{"formula": "monoclinic HfO2", "sg": "P21/c", "case": "Ca on Hf's site next to Ta on Hf's site, charge -2, spin 1/2, about C1 symmetry, nucleus: Ta with 7 O at 1.96 to 2.26 Å, part of the defect and with the most spin", "xc": "DD-PBE0 on HSE06 geometries", "net spin on the atom (in its Voronoi cell) [electrons]": 0.658}